First-principles data

DFT-PBEsol predicts that Lu2LaYB16 (No. 6) has an average distance from La to its 18 nearest neighbors of 2.831 Å and an average distance from Y to its 18 nearest neighbors of 2.810 Å.